First-principles data

[B3LYP-D4/C-PCM] first transition state in the aqueous cleavage of the Ge-O bond of Ge(GeH3)3-OH (a cluster model of germanium) by water, 3 further explicit waters, in pure water, associative path; at this point: Ge-O forms and 2 H transfers: Ge-O distance (bond to the leaving group) = 2.112 Å, magnitude of the imaginary frequency = 352 cm-1, Ge-O distance (forming bond) = 2.383 Å, angle between the forming bond and the bond to the leaving group = 171 degrees
[r2SCAN+rVV10] Ti(NMe2)4 adsorbed on clean Cu(100), coverage 0.99 per nm², intact: net Bader charge on the adsorbate = -0.08 e, work function change on adsorption = -1.76 eV